When an O atom (bonded to 4 In at 2.09 to 2.34 Å) in amorphous In2O3 (a-In2O3) (pristine, quenched model 1) is calculated with LAK on r²SCAN geometries (remark: such values missed their lab check; a learned potential made the glass), the ¹⁷O C_Q is 1.62 MHz.
When the reaction H2* + Br* → HBr* + H* on Si/Ti-terminated C54-TiSi2(131) (axes a < b < c) is calculated with r²SCAN+rVV10//rev-vdW-DF2 (remark: the same calculation in rev-vdW-DF2 missed its lab check; DFT didn't follow the whole path; the top lies below the separated reactants or products), the Ea relative to separately adsorbed reactants is 1.72 eV.
We ran HSE06 on r²SCAN geometries on an O atom (bonded to 1 In and 3 Ga at 1.89 to 2.55 Å) in amorphous In-Ga mixed oxide with a molar In-to-Ga ratio of 1:2 (pristine, quenched model 1) (remark: such values missed their lab check; a learned potential made the glass) and found that its ¹⁷O C_Q is 1.86 MHz.
We ran r²SCAN ΔSCF on r²SCAN+rVV10 geometries on a C atom (bonded to 2 H and O, and to Cu of the surface) of intact adsorbed HCHO on bare Cu(111) (coverage 1.14 per nm²) and found that its C 1s core-level binding energy relative to EF (calibrated against one experimental peak) is 284.23 eV.
When HBr adsorbed on an amorphous Al2O3 surface carrying 7.2 F per nm² (molecular adsorption, coverage 0.90 nm⁻²) is calculated with HSE06-D3//r²SCAN+rVV10 (remark: not checked against measurements; one small patch, and a learned potential made the glass; the surface is metastable, as it has a lower form; a bond of the surface opens), the adsorption energy (negative if bound) is -0.66 eV.
When the reaction CH2C* → CH2* + C* on Rh(111) is calculated with harmonic transition-state theory on r²SCAN+rVV10//rev-vdW-DF2 (remark: the same calculation in rev-vdW-DF2 missed its lab check on barriers; the slab's lower magnetic state isn't used), the log10 of the forward rate constant in s⁻¹ at 200 °C is -2.9, the log10 of the forward rate constant in s⁻¹ at 300 °C is -0.1, the log10 of the forward rate constant in s⁻¹ at 400 °C is 1.9 and the log10 of the backward rate constant in site⁻¹ s⁻¹ at 300 °C and unit coverages is 1.8.
When Pb_Ge in zinc-blende GeSi (ordered structure, neutral charge state) is calculated with DFT-r2SCAN, the radial distance R of the 4 nearest Si atoms from Pb is 2.58 angstrom and the Pb–Si stretching force constant for the 4 nearest Si neighbors is 7.3 eV/Å².
We ran RPBE on Ir-substituting Al at the [001] symmetric tilt Σ5 (310) grain boundary in CsCl-type IrAl (one antisite atom per 0.85 nm²) (remark: not checked against measurements) and found that its E_seg,min (from a substitutional site in bulk IrAl, negative if bound) is -1.59 eV.